Simulation summary

formula & system & functional & remark & saddle-point energy relative to the isolated reactants [eV] & E_TS − E_IS, with the adsorbed state as initial state (IS) [eV] & increase in TS energy caused by the inhibitor, relative to the uninhibited surface, each at its best site [eV] \\
\hline
amorphous HfO2 with 6.7 OH per nm² & reaction O-H* + Hf(NMe2)4 → O-Hf(NMe2)3* + HNMe2 (Hf(NMe2)4 = tetrakis(dimethylamido)hafnium) at a full inhibitor layer of benzoic acid (bound by PhCOOH + OH* → C7H5O2* + H2O; 5.0 per nm²), 1.19 nm² cell & HSE06-D3(BJ)//r2SCAN+rVV10 & not checked against measurements; from a constrained structure, not a true saddle; one patch of a glass that a learned potential made & 8.48 & 9.27 & 10.53 \\